r2SCAN predicts that the (100) surface of Ti3Sn2O10 in Cmm2 (ending in 5 O over Ti6Sn4O10, from the bulk band edges) has an electron affinity (EA) of 5.61 eV.
HSE06 gives the nitrogen–vacancy complex (N<sub>O</sub>–Va<sub>O</sub>) in periclase (MgO) (remark: N_O–v_O(+5) may not be converged) a pair binding energy (energy cost of separating the pair) for N<sub>O</sub><sup>3+</sup> + Va<sub>O</sub><sup>2+</sup> ⇌ (N<sub>O</sub>–Va<sub>O</sub>)<sup>5+</sup> of -1.02 eV.
r2SCAN gives the nitrogen–vacancy complex (N<sub>O</sub>–Va<sub>In</sub>) in InGaZnO<sub>4</sub> (indium gallium zinc oxide) in P2/m (an ordered alloy) a (+/0) defect level above the top of the valence band of 1.25 eV and a (0/3-) defect level above the top of the valence band of 1.52 eV.
r2SCAN with HSE06 band edges predicts that Cl on S's site in Cu3PS4 in Pmn21 (site 4b at 0.24 0.67 0.62, in the growth that favours it most) (remark: further charges may be stable) has an energy of defect formation with the Fermi level at the gap centre of 1.09 eV.
r2SCAN with HSE06 band edges predicts that copper at an interstitial site in As<sub>2</sub>O<sub>5</sub> in P4<sub>1</sub>2<sub>1</sub>2 (remark: further charges may be stable) has a ZPL (e⁻ capture at q = +2) of 2.13 eV, a reorganisation energy λ for electron capture by a centre of charge +2 of 0.72 eV, an avg. phonon energy (e⁻ capture at q = +2) of 65 meV, a lower bound on the Huang–Rhys factor S for electron capture in charge state +2 of 11.1, a classical energy barrier to non-radiative electron capture by the defect in charge state +2 of 0.69 eV and a luminescence band maximum for radiative capture of an electron by the defect with charge +2 of 1.41 eV.
r2SCAN predicts that a disordered solid solution of Ca2RuSbO7 in Fd-3m has a site-averaged size of the atomic-sphere spin moment on ruthenium of 1.45 Bohr magnetons and a site-averaged size of the atomic-sphere spin moment on oxygen of 0.06 Bohr magnetons.
DD-RSH-CAM gives a vacant oxygen site in Nb<sub>2</sub>P<sub>4</sub>O<sub>15</sub> in P2<sub>1</sub> (site 2a at 0.48 0.77 0.72) (remark: further charges may be stable) a (2+/+) defect level above the top of the valence band of 4.40 eV, a (2+/+) defect level below the bottom of the conduction band of 3.50 eV, a (+/0) defect level above the top of the valence band of 6.44 eV and a (+/0) defect level below the bottom of the conduction band of 1.45 eV.
HSE06 predicts that a strontium dopant on a silver site in CdCuAgGeSe<sub>4</sub> in I-4 (remark: further charges may be stable) has a (+/0) defect level above the top of the valence band of 0.81 eV and a (+/0) defect level below the bottom of the conduction band of 0.00 eV.